MgSnSe2 (space group P-6m2), on the lattice of MgZnSe2 / WC / electronic DOS in a window of about ±0.2 eV centered on the Fermi energy: 0.078 states/eV per atom
B-Ta2O5 / G0W0+BSE / Eb (lowest direct exciton): 0.486 eV / spectral position of the lowest-energy bright exciton: 4.736 eV / index of refraction at 589 nm (excitons included): 2.349 [experimental value: Ta2O5 (phase not stated): refractive index = 2.28 (at 400 nm)]
WTa2VC3 (space group R3m) / revTPSS (remark: doubtful: it includes the strain energy of another functional's geometry) / E_f: -0.49 eV per atom
C9H3Br2NO2S (space group No. 15) / r2SCAN+D4 / E_f: -0.10 eV per atom